According to r2SCAN+rVV10, the reaction O-SiHCl2* + H2O2 → O-SiHCl(OOH)* + HCl (co-reactant's ligand exchange; following O-H* + SiHCl3 → O-SiHCl2* + HCl; the grafted Si is bonded to one O of the surface) on α-cristobalite SiO₂(101) with a single-silanol density of 4.9 nm⁻² (cell area 1.63 nm²) (remark: so low a frequency is only rough) has a TS imaginary frequency (lower bound) of 70 cm⁻¹.